First-principles data

We ran DFT (PBEsol) on ordered Mg<sub>0.75</sub>Zn<sub>0.25</sub>LaSn [C2/m, no. 12] (remark: doubtful: it relaxed to a cell whose proportions differ from the given one's by over 8%) and found that its density of states within about 0.4 eV of the Fermi level is 0.542 states/eV per atom, its shear modulus (Hill average) is 34.06 GPa, its Young's modulus (Hill average) is 84.89 GPa, its highest zone-centre vibration of the computed cell is 254.4 cm⁻¹, its energy of mixing from MgLaSn and ZnLaSn in the I4/mmm structure is 4.542 meV/atom and its Poisson's ratio (Hill average) is 0.246. When Cu<sub>3</sub>SbS<sub>4</sub> [P-43m, no. 215] is calculated with sX-LDA, the density of states within about 0.4 eV of the Fermi level is 0.137 states/eV per atom. We ran HSE12s on substitutional B on the C site in RhTi<sub>2</sub>C [R-3m, no. 166] (1 of 7 replaced) and found that its density of states within about 0.4 eV of the Fermi level is 0.511 states/eV per atom. We ran DFT (PBEsol) on Mn<sub>3</sub>NbTaTi [I4/mmm, no. 139] and found that its density of states within about 0.4 eV of the Fermi level is 0.683 states/eV per atom, its spin polarisation near the Fermi level is -7.69 %, its largest spin moment on one atom is 0.145 μB and its energy of mixing from TiNb2Mn3 and TiTa2Mn3 in the P4/mmm structure is 0.507 meV/atom. We ran optB88-vdW on substitutional In on the Ge site (site 3 of 3) in ZnPt<sub>3</sub>Sr<sub>2</sub>Ge<sub>4</sub> [C222, no. 21] (1 of 12 replaced) and found that its density of states within about 0.4 eV of the Fermi level is 0.421 states/eV per atom. We ran rVV10 on ordered HfS<sub>1.5</sub>Te<sub>0.5</sub> [C2/m, no. 12] and found that its density of states within about 0.4 eV of the Fermi level is 0.155 states/eV per atom. We ran BEEF-vdW on substitutional Y on the La site in Ta<sub>2</sub>LaN<sub>4</sub> [Cmcm, no. 63] (1 of 6 replaced) and found that its density of states within about 0.4 eV of the Fermi level is 0.176 states/eV per atom. We ran HSE06 hybrid DFT on a neutral Mg-site vacancy in YMg<sub>6</sub>Ca<sub>2</sub> [P6/mmm, no. 191] (supercell of 27 atoms) and found that its density of states within about 0.4 eV of the Fermi level is 0.678 states/eV per atom. We ran rSCAN on RhTiAs [Pnma, no. 62] (remark: doubtful: the average over energy may be far from the value at the Fermi level itself, and can even change the other way) and found that its density of states within about 0.4 eV of the Fermi level is 0.416 states/eV per atom. When ordered Ta<sub>0.625</sub>Nb<sub>0.375</sub>W [Cmm2, no. 35] is calculated with SG4, the density of states within about 0.4 eV of the Fermi level is 0.771 states/eV per atom. When a neutral Ti interstitial in TiPt4S4Se6 [P3m1] (45-atom cell) is calculated with r2SCAN meta-GGA, the density of states within about 0.4 eV of the Fermi level is 0.332 states/eV per atom. When Sc<sub>4</sub>SbP<sub>2</sub>S [Cmmm, no. 65] is calculated with DFT (PBEsol), the density of states within about 0.4 eV of the Fermi level is 0.295 states/eV per atom, the shear modulus (Hill average) is 60.32 GPa, the Young's modulus (Hill average) is 149.5 GPa, the highest zone-centre vibration of the computed cell is 324.1 cm⁻¹, the energy of mixing from Sc4Sb3S and Sc4P3S in the Cmmm structure is 51.11 meV/atom and the Poisson's ratio (Hill average) is 0.239. When substitutional Mn on the Co site (next to 11 Co and 1 Cr) in Co<sub>8</sub>Cr [I4/mmm, no. 139] (1 of 24 replaced) is calculated with r2SCAN meta-GGA (remark: doubtful: the cells may be in different spin or electronic states, so their differences needn't come from the stated change), the density of states within about 0.4 eV of the Fermi level is 0.860 states/eV per atom, the spin polarisation near the Fermi level is -68.20 %, the net spin moment of the cell is 33.56 μB and the largest spin moment on one atom is 3.283 μB. We ran vdW-DF3-opt2 on substitutional Sn on the Ge site in Al<sub>4</sub>Pt<sub>3</sub>Sr<sub>2</sub>Ge [P-4m2, no. 115] (1 of 4 replaced) and found that its density of states within about 0.4 eV of the Fermi level is 0.487 states/eV per atom. We ran DFT (PBEsol) on RaIrPtSe2O4 [C2] and found that its density of states within about 0.4 eV of the Fermi level is 0.715 states/eV per atom and its energy of mixing from RaIrPtO6 and RaIrPtSe6 in the P312 structure is 105.5 meV/atom. We ran HSE06 hybrid DFT on Pd substituting for Cu (next to 4 Al and 8 Cu) in Cu5Al4 [I4/mmm] (1 in 15) and found that its density of states within about 0.4 eV of the Fermi level is 0.202 states/eV per atom. We ran r2SCAN meta-GGA on ordered Zr<sub>0.5</sub>Ti<sub>0.5</sub>Se<sub>1.5</sub>Te<sub>0.5</sub> [Pm, no. 6] and found that its density of states within about 0.4 eV of the Fermi level is 0.293 states/eV per atom. When substitutional Ag on the Ir site in Ir<sub>2</sub>RuNb [P4/mmm, no. 123] (1 of 16 replaced) is calculated with HISS, the density of states within about 0.4 eV of the Fermi level is 0.356 states/eV per atom. When a neutral In vacancy in In2Ga2PSb3 [R-3m] (32-atom cell) is calculated with vdW-DF2, the density of states within about 0.4 eV of the Fermi level is 0.532 states/eV per atom. When substitutional Mn on the Ti site in Al<sub>3</sub>Ni<sub>2</sub>Ti [P4/mmm, no. 123] (1 of 4 replaced) is calculated with HSE06 hybrid DFT, the density of states within about 0.4 eV of the Fermi level is 0.306 states/eV per atom, the spin polarisation near the Fermi level is 0.38 %, the net spin moment of the cell is 3.599 μB and the largest spin moment on one atom is 3.964 μB. When La substituting for Sr in SrPt2Si [P3212] (1 in 9) is calculated with r²SCAN+SOC, the density of states within about 0.4 eV of the Fermi level is 0.372 states/eV per atom. When substitutional Mn on the Nb site in InNb<sub>3</sub> [Pm-3n, no. 223] (1 of 24 replaced) is calculated with DFT (PBEsol), the density of states within about 0.4 eV of the Fermi level is 1.210 states/eV per atom, the spin polarisation near the Fermi level is -5.88 %, the net spin moment of the cell is 3.279 μB and the largest spin moment on one atom is 2.971 μB. When a neutral Zr-site vacancy (site 2 of 2) in MoZr<sub>2</sub>Hf<sub>2</sub>C<sub>5</sub> [R3m, no. 160] (supercell of 30 atoms) is calculated with r²SCAN+D3(BJ)-ATM, the density of states within about 0.4 eV of the Fermi level is 0.387 states/eV per atom. When a neutral Al-on-Cu antisite in Al<sub>4</sub>CuRh<sub>3</sub> [Pmmm, no. 47] (supercell of 32 atoms) is calculated with r2SCAN meta-GGA, the density of states within about 0.4 eV of the Fermi level is 0.298 states/eV per atom.